{"formula": "AlB5N3As3", "sg": "Amm2", "xc": "SCAN", "calculated electronic band gap [eV]": 0.00}
{"formula": "K2SrSb2O7", "sg": "I4/mmm", "xc": "MS2", "calculated electronic band gap [eV]": 0.93}
{"formula": "Mg2Cd4Se2S3Te", "sg": "Cm", "case": "+5.4% shear strain between [100] and [010]", "xc": "HSE", "calculated electronic band gap [eV]": 1.78}
{"formula": "CsCaSbCl6", "sg": "P312", "case": "-0.5% biaxial strain in the (0001) plane", "xc": "GGA-PBEsol", "calculated electronic band gap [eV]": 3.49}
{"formula": "MnRu5Si4", "sg": "P4/mmm", "xc": "LDA", "remark": "not the ground state", "calculated electronic band gap [eV]": 0.00}
{"formula": "Mg4Zr4NiPd7", "sg": "Cm", "xc": "GGA-PBEsol", "calculated electronic band gap [eV]": 0.00}
{"formula": "Mg6Te5Se", "sg": "C2/m", "case": "-3.6% uniaxial strain along [010], other dimensions held", "xc": "TPSSh", "calculated electronic band gap [eV]": 1.08}
{"formula": "C18H14O2S2", "sg": "P-1", "case": "at 1 GPa", "xc": "rev-vdW-DF2", "calculated electronic band gap [eV]": 0.75}
{"formula": "Ga2Al4P3As3", "sg": "Pm", "xc": "HSE06@PBE", "calculated electronic band gap [eV]": 1.96}
{"formula": "C4HClN2S2", "sg": "P21/c", "case": "at 0.5 GPa", "xc": "vdW-DF2", "calculated electronic band gap [eV]": 1.62}
{"formula": "ordered CaHg3S2.5Se1.5", "sg": "P3m1", "xc": "GGA-PBEsol", "calculated electronic band gap [eV]": 0.00}
{"formula": "BaLaNiSbO6", "sg": "Cm", "xc": "PBE0-1/3", "calculated electronic band gap [eV]": 5.81}
{"formula": "NbOBr2I", "sg": "C2", "xc": "HSE06+D3(BJ)", "calculated electronic band gap [eV]": 1.95}
{"formula": "YCr2AlO6", "sg": "R3", "case": "R3 order with 100% unlike pairs", "xc": "HSEsol", "calculated electronic band gap [eV]": 4.08}
{"formula": "AlBN2", "sg": "P-4m2", "xc": "GW (G₀W₀@PBE)", "calculated electronic band gap [eV]": 4.05}
{"formula": "K2NiF4-type K2MnF4", "xc": "HSE", "calculated electronic band gap [eV]": 3.78}
{"formula": "Au5LaS4", "sg": "P-1", "xc": "HSE", "calculated electronic band gap [eV]": 1.65}
{"formula": "GaAl5P6", "sg": "P31m", "case": "-0.5% uniaxial strain along [11-20]", "xc": "GGA-PBEsol", "calculated electronic band gap [eV]": 1.58}
{"formula": "Ru2B3", "sg": "P63/mmc", "case": "+2.25% shear strain between [11-20] and [0001]", "xc": "GGA-PBEsol", "calculated electronic band gap [eV]": 0.00}
{"formula": "Rb3Cs3Cd6AsP5", "sg": "P31m", "case": "-2.25% uniaxial strain along [1-100]", "xc": "GGA-PBEsol", "remark": "doubtful: the gap is so narrow that the bands may be crossed or inverted", "calculated electronic band gap [eV]": 0.10}
{"formula": "Cu2ZnSnS4", "sg": "C2", "xc": "B3PW91", "calculated electronic band gap [eV]": 1.64}
{"formula": "LaIr2Sn2", "sg": "I4/mmm", "case": "on the lattice of LaIr2Ga2", "xc": "HSE", "calculated electronic band gap [eV]": 0.00}
{"formula": "GeTeSe", "sg": "P-3m1", "xc": "HSE", "calculated electronic band gap [eV]": 0.00}
{"formula": "Ca3Ga2O6", "sg": "I4/mmm", "xc": "vdW-DF3-opt1", "calculated electronic band gap [eV]": 1.59}
{"formula": "Cs2InF5", "sg": "P4/mmm", "xc": "RS-DDH", "calculated electronic band gap [eV]": 9.83}
{"formula": "K2PdH3Cl", "sg": "Amm2", "xc": "HSE", "calculated electronic band gap [eV]": 3.60}
{"formula": "BaRh2Sn", "sg": "P63/mmc", "xc": "HSE", "calculated electronic band gap [eV]": 0.00}
{"formula": "Y3CoTe", "sg": "P21/m", "case": "+3% shear strain between [010] and [100]", "xc": "HSE", "calculated electronic band gap [eV]": 0.00}
{"formula": "CoNi5", "sg": "C2/m", "xc": "r2SCAN+SOC", "calculated electronic band gap [eV]": 0.00}
{"formula": "ordered Cd0.375Hg0.625S0.5Se0.5", "sg": "P3m1", "xc": "HSE", "calculated electronic band gap [eV]": 0.30}
{"formula": "Cu2BiMnSe4", "sg": "I-42m", "xc": "PBEsol+DMFT", "calculated electronic band gap [eV]": 0.00}
{"formula": "TiMnAu6", "sg": "C2/m", "xc": "LDA", "calculated electronic band gap [eV]": 0.00}